Calculated properties

formula & space group & functional & result \\
\hline
Pt6CdSn & P4/mmm, #123 & DFT-r2SCAN & reflectance (λ = 450 nm) 58 %; reflectance (λ = 550 nm) 67 %; reflectance (λ = 633 nm) 68 %; reflectance (λ = 650 nm) 67 % \\
LiSbTe3O12 & P2, #3 & DFT-r2SCAN & EFG Vzz (Li) -0.128 ×10²¹ V/m²; Li quadrupolar asymmetry parameter ηQ 0.25; unsigned quadrupole coupling constant (QCC) of Li 0.124 MHz; highest ν_NQR(Li) 0.062 MHz; EFG Vzz (Sb) -5.57 ×10²¹ V/m²; Sb quadrupolar asymmetry parameter ηQ 0.07 \\